Simulation summary

Q: What does r2SCAN, at 0 K, by one route give for ZnMnO2 in Pmn2_1, No. 31?
A: The spontaneous polarization is 81.0 μC/cm2.

Task: estimate the r2SCAN, at 0 K, by one route result for RbPbF3 in R3c.
Answer: spontaneous polarization 0.3 μC/cm2

Task: estimate the r2SCAN+U, at 0 K, by one route result for Bi8Fe5Cr3O24 in P1.
Answer: spontaneous polarization 61.8 μC/cm2

Task: estimate the r2SCAN+rVV10, at 0 K, by one route result for RbCu2I2Br in Imm2, No. 44.
Answer: spontaneous polarization 26.0 μC/cm2